DFT results

Compound  Space group  Case  Functional  Volume [Å³ per atom]
SNF  P4̄2₁c, No. 114  external pressure of 2 GPa  HSE06+D3(BJ)  13
CaPbZr₂O₆  Imm2, No. 44  -  SevenNet-l3i5 (machine-learned potential)  14
Y₂Si  R3̄m, No. 166  -  r2SCAN  30
Al₂NP  R3m, No. 160  under biaxial strain of -3% in the (0001) plane  rSCAN  14
Ga₂PSb  R3m, No. 160  under biaxial strain of -1.2% in the (0001) plane  revPBE0+SOC  24
Al₄PAs₂Sb  R3m, No. 160  -  PET-OMAD-S (machine-learned potential)  24
Li₃Te₂  P4mm, No. 99  -  SCAN  25
zirconium disulfide (ZrS₂)  P6₃mc, No. 186  -  r2SCAN+D3(BJ)  23